{"compound": "Na2WTcO6", "space_group": "P-1", "method": "r2SCAN+U", "magnetic moment per atom [μB per atom]": 0.00}